Calculated properties

r²SCAN predicts that Pd₂PtMn (P4/mmm) has a length of lattice vector a of 3.906 Å and a unit-cell edge length c of 3.898 Å.
GAM predicts that a B atom occupying a C lattice site (BC) (site 1 of 3) in EuH₂C₂O₆ (Amm2) (1 out of 8) (remark: doubtful: it includes the strain energy of another functional's geometry) has a substitution energy E_sub of -2.53 eV.
GGA-PBEsol predicts that a thin film exposing the (010) face of Sc₆SiSe₅ (~12 Å slab cut parallel to the {110} planes of the cubic parent structure) has a length of lattice vector a of 6.609 Å, a unit-cell parameter b of 6.626 Å, a mean nearest-neighbor separation of 2.618 Å and a separation of the outermost nuclei along the surface normal of 9.814 Å.
HSE06 gives a neutral Ga monovacancy (VGa) (4-fold site) in Ga₅ZnO₈ (I4̄m2) (28-atom simulation cell) a near-Fermi-level density of states (DOS, window half-width ≈ 0.4 eV) of 0.174 states/eV per atom.
HSE06+D3(BJ) gives a 2D slab of Bi₂Sb₄Se₃Te₆ (Cm) (2L) (remark: doubtful) a CBM depth below vacuum of 4.45 eV.
GGA-PBEsol predicts that a neutral native Na interstitial (Naᵢ) in ZnNaSb (P4/nmm) (24-atom supercell at -1.5% equibiaxial strain parallel to (001), pure elements as reservoirs) has a formation energy E_f of 1.08 eV.
WC predicts that Al₂CuPd (P4/mmm) has a near-Fermi-level density of states (DOS, window half-width ≈ 0.4 eV) of 0.208 states/eV per atom.
HSE06 gives Ga₃PdRh₂Sc₃(101̄0) (P6̄2m) (18.6 Å thick film) a computed bandgap of 0.00 eV.
r²SCAN gives a neutral Se-on-Sc antisite defect (SeSc) (next to 1 Au and 5 Se) in AuSc₄Se₃ (P2/c) (32 atoms per supercell, pure elements as reference) a formation energy E_f of 1.63 eV.
r²SCAN gives Pt6Al8Si (R-3) a heat of formation of -1.01 eV atom⁻¹.
r²SCAN predicts that HfGeS(100) (P4/nmm) (9.0 Å thick film) has a near-Fermi-level density of states (DOS, window half-width ≈ 0.2 eV) of 0.278 states/eV per atom.
r²SCAN gives a Hg atom occupying an Ag lattice site (HgAg) (site 2 of 2) in Ag₃PdSc₃O₈ (C2/m) (1 out of 6) a length of lattice vector a of 10.98 Å, a unit-cell parameter b of 6.322 Å, a unit-cell edge length c of 7.527 Å and a lattice volume change on a per-atom basis of 0.872 %.
r2SCAN+rVV10 predicts that In₂Ni₂Sr(110) (C2/m) (11.4 Å thick film) has a work function φ of 4.09 eV.
r2SCAN+D3(BJ) gives a 2D slab of LaBrI₂ (Cmcm) (2L) a CBM depth below vacuum of 3.76 eV.
HSEsol predicts that the (11-20) surface of CsClF6 (R-3) (15.8 Å film) has a computed smallest valence-to-conduction band gap at the same k-point of 4.441 eV.
GGA-PBEsol predicts that a neutral Si-on-Ge antisite defect (SiGe) (site 3 of 6) in SnGe₃Si (Imm2) (30 atoms per supercell, pure elements as reference) has a formation energy E_f of 0.12 eV.